First-principles data

Q: What does GGA-PBE give for N₄PbSi₂ [Cc, #9]?
A: The directionally averaged hole effective mass (harmonic mean) is 1.231 m_e.

Task: estimate the GGA-PBE result for O₆Sr₂TiZr [I4/m, #87] (+3% biaxial strain in the (110) plane, other dimensions held).
Answer: calculated energy band gap 2.5 eV

Task: estimate the GGA-PBEsol result for O₂Ti(B) [C2/m, #12] (+0.8% biaxial strain in the (001) plane).
Answer: longest Ti–X distance (X = first-shell neighbor) 2.127 Å and relative change in the (001) interplanar spacing -0.606 %

Q: What does SevenNet-0 (machine-learned potential) give for AlAs₅In₄ [I-4, #82] (remark: without LO-TO splitting)?
A: The highest Γ-point phonon frequency is 286 cm^-1.

Q: What does GGA-PBE give for Mo2Pt2Cu [I4mm] (on the lattice of Mo2Ag2Cu)?
A: The mean distance to the closest neighbouring atom is 2.696 Å and the mean distance between the platinum site and the 12 closest atoms is 2.816 Å.

Task: estimate the PBE0@PBE result for K₂NbO₆Sb [Pm, #6].
Answer: calculated min. direct gap 4.030 eV

Task: estimate the r²SCANh result for AlLaO₃ [P3m1, #156] (on the lattice of GdAlO3).
Answer: calculated min. direct gap 4.663 eV
As measured, unstrained AlLaO3 (perovskite, R-3c) has a band gap of 5.6 eV.

Task: estimate the GGA-PBEsol result for CdZn2Se3 [P63mc].
Answer: elastic constant C33 112.6 GPa and elastic constant C44 18.40 GPa

Task: estimate the GGA-PBEsol result for Al₂NbO₈Sb [Cm, #8] (remark: without LO-TO splitting).
Answer: highest Γ-point phonon frequency 927 cm^-1

Q: What does SevenNet-l3i5 (machine-learned potential) give for TiMo3N4 [P-3m1] (+1% biaxial strain in the (0001) plane)?
A: The total energy per atom referenced to zero strain is 2.846 meV per atom and the direction-averaged in-plane stress σip (positive for tension) is 4.488 GPa.

Q: What does PBEsol+SOC give for Te [Pm-3m, #221]?
A: The density of electronic states g(E) within roughly 0.2 eV on either side of the Fermi level is 0.577 states/eV per atom and the Fermi velocity averaged over the Fermi surface is 14.18 10⁵ m/s.

Q: What does GGA-PBEsol give for Ta3FeS6 [P6322]?
A: The density of electronic states g(E) within roughly 0.4 eV on either side of the Fermi level is 0.365 states/eV per atom, the spin polarisation of the electronic states near the Fermi level is 2.24 % and the largest local spin magnetic moment μ_spin is 0.405 μ_B.